Computed values

[rMS-RPBEl] La2MnReIn10 in I4/mmm (remark: doubtful: it includes the strain energy of another functional's geometry): ΔH_mix relative to LaMnIn5 (P4/mmm) and LaReIn5 (P4/mmm) = -5.572 meV per atom